Calculated properties

formula & symmetry & theory & remark & result \\
\hline
hexagonal TbMgIn & P-62m, No. 189 & r2SCAN & 4f moments left out & magnetic moment 0.00 μ_B/atom \\
tetragonal LaPdSiH & P4/nmm, No. 129 & r2SCAN & without scattering by electrons; metallic, and in good metals electrons carry most of the heat; the lattice part leaves out scattering by electrons, so may be too high & κ_lat along the a axis at 300 K from the phonon Boltzmann equation in r2SCAN 10.53 W/mK; lattice contribution to the thermal conductivity along b at 300 K (Boltzmann transport, r2SCAN meta-GGA) 10.53 W/mK; c-axis lattice thermal conductivity at 300 K from the Boltzmann transport equation with r2SCAN 6.66 W/mK; direction-averaged phonon thermal conductivity of the isotopically pure crystal at 300 K from the Boltzmann transport equation with r2SCAN 9.58 W/mK; lattice thermal conductivity along the most conductive direction at 300 K (BTE, r2SCAN) 10.53 W/mK \\
monoclinic CaLaFeMoO6 & Pc, No. 7 & r2SCAN+U, with HSE06's ε∞ & - & frequency of the highest optical mode at the Γ point (LO–TO splitting included) 710 cm⁻¹ \\
orthorhombic Y3VO6 (110) surface & Ibca, No. 73 & r2SCAN & may be polar & surface energy γ 1.23 J m⁻² \\